Calculated properties

Within HSE06, on the structure from r²SCAN, Ba$_{2}$LuO$_{6}$Ta (No. 225) is found to have an electronic permittivity in HSE06 of 4.10.

Within HSE06, on the structure from r²SCAN+rVV10, sulvanite Cu$_{3}$S$_{4}$V is found to have an electronic permittivity in HSE06 of 6.12.

BeMoN$_{2}$ (No. 160) was studied in HSE06, on the structure from r²SCAN, where its electronic permittivity in HSE06 equals 11.04.

Cu2MgS2 (P-3m1) was studied in HSE06, on the structure from HSE06, where its electronic permittivity in HSE06 equals 6.67.

CaMg$_{5}$N$_{4}$ (No. 164) was studied in HSE06, on the structure from r²SCAN, where its electronic permittivity in HSE06 equals 4.93.

Be$_{2}$CaN$_{2}$ (No. 164) was studied in HSE06, on the structure from HSE06, where its electronic permittivity in HSE06 equals 4.94.

sulvanite Cu$_{3}$NbS$_{4}$ was studied in HSE06, on the structure from r²SCAN+rVV10, where its electronic permittivity in HSE06 equals 5.64.

ZnBe2N2 (Amm2) was studied in HSE06, on the structure from HSE06, where its electronic permittivity in HSE06 equals 4.78.